Within r2SCAN+rVV10, tetragonal magnesium mercury zinc selenide (Mg₂HgZn₂Se₅) [I-4m2, tetragonal] is found to have a formation energy of -0.9 eV per atom.
Within DFT (r2SCAN), trigonal NaVTeO₆ [P-31c, trigonal] is found to have a formation energy of -1.8 eV per atom.